First-principles data

[rev-vdW-DF2] pseudomorphic W on Pd(100) (remark: the same calculation in r2SCAN+rVV10 missed its lab check on wetting): energy per atom to add monolayer 1 from the unstrained bulk metal (negative if it wets) = 1.03 eV, energy per atom to add monolayer 2 from the unstrained bulk metal = 0.01 eV, energy per atom to add monolayer 3 from the unstrained bulk metal = 0.48 eV, change in surface energy from the first monolayer, against the bulk metal = 2.16 J/m², binding energy per atom of the first monolayer against free atoms (positive if bound) = 7.70 eV, energy per atom to bury the first monolayer under the substrate's top layer = -1.45 eV
[RPBE ΔSCF on r²SCAN+rVV10 geometries] bare (010) surface of NiSi (space group Pnma, b < a and b < c), surface Ni atom (bonded to 4 Si, and to Cl of the adsorbate; 0.2 Å above the adsorbate-free surface's top heavy atom) beside reacted TaCl5 (split into Cl3Ta (on Ni and Si) and 2 × Cl (on Si)), surface coverage 0.89 nm⁻² (remark: its lab check passed, but had no case like this; the thin slab distorts; the surface is metastable, as it has a lower form; other products may be lower): core-level Ni 2p3/2 binding-energy shift (relative to the substrate's own line) = -0.83 eV
[r²SCAN + Landauer transport] Ti impurity at the bcc Mo Σ5 (310)[001] symmetric tilt GB, Mo-site substitution, solute areal density 1.27 nm⁻² (remark: this method missed its lab check on pure metals' clean boundaries; the solute hardly binds there; the solute's site lies off the boundary plane; may not be converged): specific resistance added to the clean boundary's = 0.049 fΩ m², specific resistance = 0.717 fΩ m², mean electron reflection probability = 46.8 %, Landauer conductance per area = 0.6524 ×10¹⁵ S/m²
[ωB97M-V//PBE0-D3(BJ)] gas-phase reaction [InMe2(NEt2)]2 → 2 InMe2(NEt2) (remark: not checked against measurements): dissociation enthalpy at 298 K = 214.1 kJ/mol, Gibbs energy of reaction at 298 K and 1 bar = 144 kJ/mol, Gibbs energy of reaction at 500 K and 1 bar = 101 kJ/mol, Gibbs energy of reaction at 700 K and 1 bar = 60 kJ/mol